Calculated properties

* Ta3AlC2 MAX phase, Zn replacing Al (Zn(Al)), 12.5% Zn: vdW-DF2 density of states within about 0.4 eV of the Fermi level 0.227 states/eV per atom
* Ag2BC (space group P-6m2): DFT (r2SCAN) density of states within about 0.4 eV of the Fermi level 0.173 states/eV per atom
* wolfram, neutral N at an interstitial site (N(i)), 32-atom cell: DFT-PBEsol density of states within about 0.4 eV of the Fermi level 0.512 states/eV per atom
* MoGeSi (space group I4mm): DFT (r2SCAN) density of states within about 0.4 eV of the Fermi level 0.134 states/eV per atom
* ordered VSe0.5Te1.5 (space group P3m1), neutral antisite Se on the Te sublattice (Se(Te)) (site 2 of 3), 24-atom cell: PBE+D3(BJ) density of states within about 0.4 eV of the Fermi level 0.561 states/eV per atom, spin polarisation near the Fermi level -20.53 %, net spin moment of the cell 6.709 μB, largest spin moment on one atom 0.845 μB
* WSiC2 (space group P3m1), In substituting for W (site 2 of 2), 25% In: SCAN density of states within about 0.4 eV of the Fermi level 0.275 states/eV per atom
* moncheite (platinum ditelluride), neutral Te vacancy (V(Te)), 27-atom cell: DFT-PBEsol (remark: doubtful) density of states within about 0.4 eV of the Fermi level 0.422 states/eV per atom
* Sr2Ca2InBi (space group Pmm2): DFT (r2SCAN) density of states within about 0.4 eV of the Fermi level 0.609 states/eV per atom, energy of mixing from Ca4InBi and Sr4InBi in the P4mm structure 0.136 meV/atom
* delta3-molybdenum mononitride, S replacing N (S(N)) (site 2 of 2), 12.5% S: DFT-PBEsol density of states within about 0.4 eV of the Fermi level 0.436 states/eV per atom
* Mn6SnBi (space group P-6m2), neutral Mn vacancy (12-fold site), 24-atom cell: AM05 density of states within about 0.4 eV of the Fermi level 1.109 states/eV per atom, spin polarisation near the Fermi level 17.92 %, net spin moment of the cell 32.7 μB, largest spin moment on one atom 2.751 μB
* GeSc2Se2Te2 (space group R3m): rVV10 density of states within about 0.4 eV of the Fermi level 0.234 states/eV per atom
* cubic rhenium(VI) oxide: DFT-PBE (remark: doubtful) density of states within about 0.4 eV of the Fermi level 0.230 states/eV per atom
* LiCa2Mg (space group Fm-3m): DFT (r2SCAN) density of states within about 0.4 eV of the Fermi level 0.849 states/eV per atom
* GeSi6C6Sn (space group Cm), neutral antisite C on the Si sublattice (C(Si)) (site 2 of 6), 42-atom cell: DFT-PBE density of states within about 0.4 eV of the Fermi level 0.113 states/eV per atom
* Ti2CN (space group R-3m), Se replacing N (Se(N)), 25% Se: DFT (r2SCAN) density of states within about 0.4 eV of the Fermi level 0.351 states/eV per atom
* ThWB4 (space group Cmmm), Fe replacing W (Fe(W)), 1 in 4: DFT (r2SCAN) density of states within about 0.4 eV of the Fermi level 0.240 states/eV per atom, spin polarisation near the Fermi level -2.03 %, net spin moment of the cell 3.676 μB, largest spin moment on one atom 2.742 μB
* V2CN (space group P4/mmm): DFT-PBEsol density of states within about 0.4 eV of the Fermi level 0.666 states/eV per atom
* gold, neutral N at an interstitial site (N(i)), 27-atom cell: DFT (LDA) density of states within about 0.4 eV of the Fermi level 0.309 states/eV per atom
* LiRh2Si2 (space group P4/mbm), Ge substituting for Si, 1 in 12: DFT-PBE density of states within about 0.4 eV of the Fermi level 0.271 states/eV per atom
* ordered Hf0.75Ti0.25C (space group Cmmm), Zr replacing Ti (Zr(Ti)), 1 in 4: DFT-PBEsol density of states within about 0.4 eV of the Fermi level 0.153 states/eV per atom
* TiTaC2 (space group R-3m), neutral antisite Ti on the Ta sublattice (Ti(Ta)), 28-atom cell: DFT-PBEsol density of states within about 0.4 eV of the Fermi level 0.282 states/eV per atom
* WTiIr2O8 (space group Immm): DFT (r2SCAN) density of states within about 0.4 eV of the Fermi level 0.274 states/eV per atom
* Zn3CdTe4 (space group Pm-3m): DFT-PBEsol density of states within about 0.4 eV of the Fermi level 0.395 states/eV per atom
* ZrTi2N3 (space group C2/m), Hf replacing Ti (Hf(Ti)), 1 in 10: DFT-PBE density of states within about 0.4 eV of the Fermi level 0.424 states/eV per atom
* Ti3Rh5 (space group Pbam): DFT (LDA) density of states within about 0.4 eV of the Fermi level 0.542 states/eV per atom
* ScZn12 (space group C2/m): DFT-PBEsol density of states within about 0.4 eV of the Fermi level 0.238 states/eV per atom
* HfZrSe2Te2 (space group P3m1), I replacing Se (I(Se)) (next to 3 Hf), 1 in 8: PBE+D3(BJ) (remark: doubtful) density of states within about 0.4 eV of the Fermi level 0.279 states/eV per atom
* ScTaInC (space group P-6m2), Pb replacing In (Pb(In)) (next to 6 In and 6 Sc), 12.5% Pb: DFT-PBE density of states within about 0.4 eV of the Fermi level 0.335 states/eV per atom
* CsCl-type ruthenium monoaluminide, neutral antisite Al on the Ru sublattice (Al(Ru)), 32-atom cell: WC density of states within about 0.4 eV of the Fermi level 0.636 states/eV per atom
* Ag3Sb (space group Pmmn), Si replacing Sb (Si(Sb)), under +2% of biaxial strain in the (010) plane, 25% Si: DFT-PBEsol density of states within about 0.4 eV of the Fermi level 0.264 states/eV per atom
* NbTi3O8 (space group Pmm2): rev-vdW-DF2 density of states within about 0.4 eV of the Fermi level 0.495 states/eV per atom
* NbSiAs (space group P4/nmm), Cu replacing Si (Cu(Si)), 1 in 8: DFT-PBE density of states within about 0.4 eV of the Fermi level 0.338 states/eV per atom